Calculated properties

crystal, space group, system, functional, remark, result
gaseous ZrCl4(CO), -, name: carbonyltetrachlorozirconium, ωB97M-V//ωB97X-D3(BJ), -, Cl 3p character of the vertically ionized orbital 98 %; hole-orbital RMS radius (vertical ionisation) 2.2 angstrom
monolayer MoSe2 on a polar monolayer of α-In2Se3-type In2S3, -, "2×2 on √3×√3 cells, rotated by 30°, the polar layer strained to fit, the polar layer's dipole away from MoSe2, which lies on its sixfold side", r2SCAN+rVV10, "not checked against measurements; rough, as the gap is nearly or fully closed", "valence band maximum of MoSe2 relative to the vacuum level below the polar layer -4.082 eV; conduction band discontinuity, Ec(MoSe2) − Ec(polar layer) 1.442 eV; conduction band minimum of MoSe2 relative to the vacuum level below the polar layer -2.496 eV"
ZB gallium(III) arsenide, -, "Ni interstitial, neutral", r2SCAN, -, on-site force constant of Ni along the softest direction 1.3 eV/Å²; middle eigenvalue of the on-site force-constant matrix of Ni 4.5 eV/Å²; on-site force constant of Ni along the stiffest direction 4.5 eV/Å²
baddeleyite-type hafnium dioxide, -, "B interstitial, net spin 1 μB at charge +2 and 0 μB at charge +1, in a metastable form at charge +2", HISS, "one charge is never the lowest (negative U); the host also self-traps holes; such barriers missed their lab check, and real ones can be far lower", "classical thermal barrier for hole capture from the 1D configuration-coordinate model, starting charge state +1 0.87 eV; Marcus activation energy for hole capture by the defect in charge state +1 0.75 eV"
the reaction NH2* → NH* + H* on N-terminated ε-TaN(10-11), -, -, optB88-vdW//rev-vdW-DF2, not checked against measurements, reaction energy for separately adsorbed reactants and products -0.66 eV
"monoclinic ZrO2, space group P21/c, with Ti substituted on 18.8% of the cation sublattice", -, "stress-free, one quasi-random Zr26Ti6O64 cell", HSE06 on r2SCAN+rVV10 geometries, not checked against measurements, E − E_Pca2_1 -70.4 meV per formula unit
"AlN (wurtzite), B content 16.7% and Lu content 16.7% of cation sites", -, "stress-free, one quasi-random Al32B8Lu8N48 cell", r2SCAN+rVV10, this method missed its lab check, square of the thickness-mode electromechanical coupling factor kt 7.7 %
amorphous SiO2 with 4.1×10¹⁴ OH/cm², -, "tricarbonyl(trimethylenemethane)ruthenium adsorbed on a full inhibitor layer of tris(dimethylamino)(methyl)silane (bound by SiMe(NMe2)3 + H* → SiC5H15N2* + C2H7N; 1.4 per nm²), less one molecule per cell,, 1.45 nm² cell", transition-state theory on HSE06-D3(BJ)//r2SCAN+rVV10, not checked against measurements; one patch of a glass that a learned potential made; the slab has a lower form; with estimated vibrations, Arrhenius activation energy of molecular desorption at 250 °C 0.73 eV; log10 of the first-order rate constant for molecular desorption in s⁻¹ at 150 °C 8.8; log10 of the first-order rate constant for molecular desorption in s⁻¹ at 250 °C 10.5; log10 of the first-order rate constant for molecular desorption in s⁻¹ at 350 °C 11.6
titanium monocarbide (TiC), Fm-3m, interstitial Si diffusion, HSE06 on r2SCAN geometries, not checked against measurements; a hybrid on so coarse a k-mesh is unreliable in a metal, barrier to long-range 3D migration 2.91 eV
wurtzite gallium(III) nitride, P6_3mc, "H interstitial neighboring a Zn substitutional on Ga, charge 0, C3v symmetry, local vibrational mode: the highest of 3, mainly a stretch of N-H", PBEsol at r2SCAN's lattice, -, harmonic vibrational wavenumber 3388 cm-1
the gas-phase dissociative electron attachment e⁻ + BHI → BI⁻ + H, -, -, ωB97M-V//ωB97X-D3(BJ), not checked against measurements, thermodynamic threshold (T = 0 K) 2.30 eV
MnP-type nickel monosilicide, Pnma, "migration of the Ga_Ni–V_Ni pair, path: the lowest for long-range travel along one line", PBEsol, a rival form or path lies close; not checked against measurements, "migration volume ΔVm = ∂Em/∂P 7.4 Å^3; ∂Em/∂ε_biax in the (001) plane, tensile strain positive -68 meV/%; strain sensitivity of the diffusion (migration) barrier, ∂Em/∂ε, uniaxial stress along [100], tension positive -53 meV/%"
tantalum monoarsenide (TaAs), I4_1md, "freestanding 0.8-nm-diameter nanowire oriented along the [110] direction, 14 atoms per repeat, as Ta7As7, 300 K, current along the wire", PBEsol on rescaled r2SCAN geometries, not checked against measurements; partly reconstructed from the ideal cut; very sensitive to the Fermi level, ballistic-limit conductance (chemical potential shift Δμ = -0.2 eV) 1.59 G₀; ballistic-limit conductance (chemical potential shift Δμ = -0.1 eV) 1.20 G₀; ballistic-limit conductance (chemical potential shift Δμ = +0.1 eV) 2.44 G₀; ballistic-limit conductance (chemical potential shift Δμ = +0.2 eV) 2.78 G₀
underdense amorphous InGaZnO4 of density 5.53 g/cm³, -, "H atom (neighbours Zn at 1.70 Å (which has 3 O), In at 1.92 Å (5 O); nearest O at 2.62 and 2.91 Å) at an O vacancy holding two H (charge 0; as two H on metals; the missing O was bonded to 2 In and 1 Zn; nearest metals In at 2.0 Å, Zn at 2.1 Å, In at 2.1 Å, Zn at 3.6 Å and Zn at 3.6 Å)", HSE06 on r2SCAN geometries, "such values missed their lab check, which had only other elements; a learned potential made the glass", quadrupolar coupling C_Q(²H) 0.071 MHz; asymmetry ηQ of the quadrupole coupling tensor 0.06
GeSi3, P-4m2, "Cd substitutional on Si, an ordered alloy, on the 2g site with 2 Si + 2 Ge neighbours at a mean 2.38 Å, with the pure elements as reservoirs", HSE06, not checked against measurements, formation energy with the Fermi level at midgap 2.47 eV; thermodynamically stable charge state at EF = E_VBM + Eg/2 -1 e; defect formation energy at the valence band maximum (q = 0) 2.55 eV; defect formation energy at the valence band maximum (q = -1) 2.94 eV; defect formation energy at the valence band maximum (q = -2) 3.67 eV
Σ5 (310)[001] symmetric tilt coincidence-site-lattice boundary in CsCl-type NiAl with Ta occupying the Al site, -, one solute atom per 0.78 nm², PBEsol, not checked against measurements, "E_seg at the most stable segregation site, relative to a substitutional site in bulk NiAl (negative if bound) -0.46 eV"
gaseous ZnEt2(OH2), -, name: aquadiethylzinc, binary-encounter-Bethe (BEB) theory on Hartree-Fock orbitals with an ωB97M-V threshold, not checked against measurements, total EI cross section (70 eV) 16.7 Å²; total EI cross section (100 eV) 16.4 Å²; total EI cross section (200 eV) 13.4 Å²; total EI cross section (500 eV) 8.22 Å²; total EI cross section (1000 eV) 5.12 Å²
an isolated pair of neutral Sc and Mo atoms, -, "lowest electronic state found, relative to the separate atoms", scalar-relativistic Hartree-Fock, not checked against measurements, interaction energy at a separation of 0.6 Å 883.4 eV; interaction energy at a separation of 0.7 Å 528.7 eV; interaction energy at a separation of 0.8 Å 313.4 eV; interaction energy at a separation of 0.9 Å 189.6 eV; interaction energy at a separation of 1 Å 119.2 eV; interaction energy at a separation of 1.1 Å 76.91 eV
glassy In2O3, -, "O atom (bonded to 4 In; 3.14 Å from the defect) at interstitial H (charge +1; as a hydroxyl; nearest metals In at 2.5 Å, In at 2.5 Å, In at 2.6 Å, In at 2.7 Å and In at 2.8 Å)", r2SCAN, such values missed their lab check; a learned potential made the glass, nuclear quadrupole coupling constant C_Q of ¹⁷O 1.85 MHz; asymmetry ηQ of the quadrupole coupling tensor 0.64
rutile SnO2, P42/mnm, "Ca on Sn's site, in the growth that favours it most, with chemical potentials relative to the elements of -5.77 eV for Ca and -3.41 eV for Sn", r2SCAN with HSE06 band edges, the defect may not keep this charge in a larger cell; not checked against measurements, defect formation energy at the valence band maximum (q = +1) 5.57 eV
bare a-Al2O3, -, "reaction SiMe3(NMe2) → SiMe3* + NMe2* (SiMe3(NMe2) = (dimethylamino)trimethylsilane), 1.11 nm² cell", r2SCAN+rVV10, one patch of a glass that a learned potential made, "r(Si–O) for the bond formed, product structure 1.71 angstrom; r(N–Al) for the bond formed, product structure 1.80 angstrom"
4H-carborundum, -, "Fe interstitial, 4H polytype, charge +1, spin 3/2, about C3v symmetry, nucleus: Si with 4 C at 1.81 to 2.01 Å and 1 Fe at 2.15 Å, 2.15 Å from the atom with the most spin, mean of 3 alike", PBEsol on HSE06 geometries, the isotropic part lacks core polarization, isotropic hyperfine interaction with the ²⁹Si nucleus 7.42 MHz; axial component b of the ²⁹Si hyperfine tensor (A∥ = a + 2b) -0.92 MHz
ruthenium metal (Ru), P6_3/mmc, "(0001) surface, 17.0 Å slab, relaxed in the 1×1 cell, cut between atomic planes 2.13 Å apart, for the outermost Ru atom", r2SCAN, -, out-of-plane displacement Δz from the bulk site (positive outward) -0.08 angstrom; in-plane shift Δr∥ from the bulk lattice site 0.00 angstrom; Bader effective charge Q -0.06 e; nearest-neighbour Ru-Ru distance 2.574 angstrom
two-atom system of uncharged Y and Lu in free space, -, "lowest electronic state found, relative to the separate atoms", scalar-relativistic Hartree-Fock, not checked against measurements, interaction energy at a separation of 2.4 Å 1.040 eV; interaction energy at a separation of 2.6 Å -0.031 eV
F⁻-mediated splitting of Si(NH2)3-NHCH3 (SiCN model cluster) at its Si–N bond under aqueous conditions, -, "3 further explicit waters, etchant at 1 mol/L, associative path", ωB97M-V/SMD//B3LYP-D4, this method missed its lab check; the change with temperature is unreliable; ωB97M-V's Si-N barriers are far below those from measured etch rates, ΔG‡ at 80 °C (maximum rise in G from the reactants or any prior minimum) 85.9 kJ/mol; log10 of the pseudo-first-order Eyring rate constant per bond in s⁻¹ at 80 °C and 1 mol/L etchant 0.2
a 3-layer stack of GaSe in AbbA BaaB AbbA stacking, -, "sites lettered from the bottom, anions in capitals", LDA, not checked against measurements, lattice constant (fixed at the monolayer value) 3.706 angstrom; electrostatic potential step Δφ across the slab (vacuum above minus below) 0.0 mV; 2D sheet polarization normal to the plane (positive toward the top) 0.000 pC/m
"PhSH adsorbed on hydroxylated monoclinic ZrO2(-111), with 4.5 bridging OH per nm²", -, "coverage 0.75 per nm², reacted: split into C6H5S (on Zr) and H (on O), 1 S-H bond opened", r2SCAN+rVV10, not checked against measurements; other products may be lower, "reaction energy for chemisorption from the gas, with reaction at the surface (negative = exothermic) -1.54 eV"
"Mo (110), bare", -, "reaction HfCl4 → HfCl3* + Cl* at a full inhibitor layer of butanethiol (bound by BuSH → C4H9S* + ½ H2; 5.9 per nm²), 1.54 nm² cell, gas at 10 Pa", transition-state theory on optB88-vdW//r2SCAN+rVV10, "not checked against measurements; from a constrained structure, not a true saddle; the inhibitors move aside, over an unknown barrier; the top may be a constrained point on the way into the layer; with estimated vibrations", decadic logarithm of the rate coefficient in s⁻¹ for reaction out of the adsorbed state at 250 °C -20.4
diamond-cubic germanium, Fd-3m, "substitutional O, neutral, O relaxed off the site, 1e20 defects/cm³", r2SCAN + T-matrix and Boltzmann transport, "this method missed its lab check; rough, as an atom is too loosely held to be harmonic; sensitive to a small gap between the defect's levels", 200 K lattice thermal conductivity 29.5 W m-1 K-1; 400 K lattice thermal conductivity 19.0 W m-1 K-1; 600 K lattice thermal conductivity 14.4 W m-1 K-1
"aqueous AlF2(H2O)-OAl(OH)2(H2O) + OH⁻ reaction (Al–O cleavage, Al2O3 cluster model)", -, "3 further explicit waters, etchant at 1 mol/L, hydrolysis", r2SCAN-D4/SMD//B3LYP-D4, "this method missed its lab check; the metal has fewer neighbors than in many solids, so may react far more easily than its film; the metal may hold too few waters; ωB97M-V's barriers on metals are below measured ones; forms with a further bridge, which can be much lower, were left out", ΔG‡ at 25 °C (maximum rise in G from the reactants or any prior minimum) 20.3 kJ/mol; log10 of the pseudo-first-order Eyring rate constant per bond in s⁻¹ at 25 °C and 1 mol/L etchant 9.2
an isolated pair of neutral As and Mo atoms, -, "lowest electronic state found, spin-unrestricted", scalar-relativistic r2SCAN, -, net number of unpaired electrons at 1.3 Å 3; net number of unpaired electrons at 1.4 Å 3; net number of unpaired electrons at 1.5 Å 3; net number of unpaired electrons at 1.6 Å 3; net number of unpaired electrons at 1.8 Å 3; net number of unpaired electrons at 2 Å 3
gaseous FeF2(CO)3⁻, -, "doublet, anion of: tricarbonyldifluoroiron", ωB97X-D3(BJ), a ground state's spin is unsure, largest angle subtended at Fe by C and F 163 degrees; angle F-Fe-F 89 degrees